DFT results

Calculations on ordered Mg₀.₅Zn₀.₅Cl₂ in P2/m with PBEsol+D3 yield a heat of formation of -1.71 eV atom⁻¹.